Simulation summary

crystal & space group & theory & r2SCAN gap with the coupling [eV] \\
\hline
KAgBaCl4 & P2_1/m, No. 11 & r2SCAN+SOC & 3.78 \\
Sc2(CN2)3 & C2/m & r2SCAN+SOC & 2.06 \\
Ba5SnTe6 & C2/m, No. 12 & r2SCAN+SOC & 1.88 \\
C11H16NO5P & P2_1, No. 4 & r2SCAN+SOC & 4.43 \\
RbAuP & Cmce, No. 64 & r2SCAN+SOC & 0.88 \\
Ba4Sn3O10 & Cmce, No. 64 & r2SCAN+SOC & 3.71 \\
Bi2IrSe4Cl & C2/m, No. 12 & r2SCAN+SOC & 0.57 \\
SnTe2 & Ibam, No. 72 & r2SCAN+SOC & 0.00 \\